Computed values

PBEsol predicts that a (010)-oriented MgGa5 surface (#12) (8.0 Å thick film) has a work function Φ of 4.24 eV.
r²SCAN predicts that a neutral Au vacancy in Ba3Pd4Au4 (I-42m) (33-atom cell, from the pure elements) has a formation energy of 1.34 eV.